Computed values

Sn3Si5C6Ge2 (P1, no. 1), substitutional boron on the carbon site (site 4 of 6), 1 out of 12; SevenNet-0 (machine-learned potential); substitution energy E_sub 0.08 eV
strontium titanium aluminum oxide (Sr2TiAlO6) (Fm-3m, no. 225), neutral missing strontium atom, 40-atom host supercell, chemical potentials taken from the elemental phases; MS1 (remark: doubtful: it includes the strain energy of another functional's geometry); ΔEf 9.26 eV